Simulation summary

ZnMgHg$_{6}$S$_{6}$Se$_{2}$ in Cm, monoclinic by PET-MAD-S 1.6 (machine-learned potential) → Hill-averaged shear modulus G$_{H}$ 14.79 GPa, Young's modulus (Voigt–Reuss–Hill average) 40.65 GPa, max. Γ phonon freq. (computed cell) 348.3 1/cm, ΔH$_{mix}$ relative to Hg$_{3}$ZnS$_{3}$Se (Pm) and Hg$_{3}$MgS$_{3}$Se (Pm) 0.590 meV per atom, Poisson's ratio (Voigt–Reuss–Hill average) 0.374, longitudinal sound speed in the polycrystalline material 3.329 km s⁻¹
ScInN2 in P3m1 by r2SCAN+D3(BJ) → Hill-averaged shear modulus G$_{H}$ 49.71 GPa, Young's modulus (Voigt–Reuss–Hill average) 133.8 GPa, elastic stiffness coefficient c$_{11}$ 234.4 GPa, elastic stiffness coefficient c$_{12}$ 129.7 GPa, elastic stiffness coefficient c$_{13}$ 111.9 GPa, elastic stiffness coefficient c$_{33}$ 161.1 GPa